Calculated properties

Calculations on Sc$_5$In$_2$Ga$_2$ in Cmce, no. 64 with r²SCAN yield a net magnetization of 0.030 T and an electron spin polarisation at ε$_F$ of 22 %.
With r²SCAN+U, we obtain for AgCu$_2$GeF$_8$ in P-1, no. 2 a net magnetization of 0.074 T and an electron spin polarisation at ε$_F$ of -100 %.
Calculations on SrPd$_3$Rh$_4$O$_{12}$ in Im-3, no. 204 with r²SCAN yield a net magnetization of 0.11 T and an electron spin polarisation at ε$_F$ of -69 %.
With r²SCAN, we obtain for Ba$_2$LaRhO$_6$ in C2/m, no. 12 a net magnetization of 0.15 T and an electron spin polarisation at ε$_F$ of -100 %.